We ran HSE06@PBE on a nanosheet of BiSbTe₃ and found that its computed band-gap energy is 1.17 eV.
When L12 Pd₃Au is calculated with revPBE, the minimum optical phonon frequency ω_min at the Γ point (imaginary modes negative) is 109.0 1/cm.
We ran AM05 on HfSiO4 (space group P2) and found that its directional harmonic mean hole mass ⟨1/mh*⟩⁻¹ is 2.232 m_0.
We ran WC on ordered Ba₀.₅Sr₀.₅HfO₃ (space group Fm3̄m, No. 225) (remark: without LO-TO splitting) and found that its highest-frequency Γ mode without LO–TO splitting is 849 1/cm.
We ran PBEsol on RuCo5 (space group Amm2) (+3% biaxial strain in the (100) plane, other dimensions held) and found that its density of states within about 0.2 eV of the Fermi energy is 1.162 states/eV per atom, its spin polarization ratio near the Fermi energy is -18.63 %, its largest on-site spin moment is 1.724 μ_B and its average of the two in-plane principal stresses (tension taken as positive) is 15.33 GPa.
When Ag₅FBr₄ (space group I4/mmm, No. 139) is calculated with GFN1-xTB (tight binding) (remark: doubtful), the directional harmonic mean hole mass ⟨1/mh*⟩⁻¹ is 1.976 m_0.
When Ti3N2O3 (space group Cmc21) is calculated with PBE, the cell length a is 3.757 Å, the lattice parameter b is 9.920 Å, the lattice parameter c is 10.05 Å, the theoretical density is 3.896 g cm⁻³, the mean nearest-neighbour distance is 1.932 Å and the shortest center-to-vertex distance in the O coordination polyhedron is 1.910 Å.
When tetrapalladium sulfide (space group P4̄2₁c, No. 114) is calculated with PBEsol, the formation energy from the elements is -0.23 eV/atom. In experiments on it, the formation enthalpy is -0.139 eV/atom (298 K).